First-principles data

Formula	Space group	Case	Functional	Remark	Result
trigonal NiCu5Al4	P3m1	In_Al defect (site 2 of 4), 25% In doping	DFT-PBEsol	doubtful	net spin moment of the cell 0.198 μB; largest spin moment on one atom 0.200 μB
Mg3Zn3S2Te4	Cm	neutral S vacancy (next to 1 Mg and 3 Zn), 36-atom cell, from the pure elements	DFT-HSE06	-	defect formation energy 3.76 eV
cubic Mn6FeGaN2	Fm-3m	O_N defect, site fraction 1/8	DFT-PBEsol	-	substitution energy -0.11 eV
Fe4Pt5Pd	P4/mmm	-	DFT-PBEsol	-	density of states within about 0.4 eV of the Fermi level 0.893 states/eV per atom; spin polarisation near the Fermi level -17.29 %; largest spin moment on one atom 2.885 μB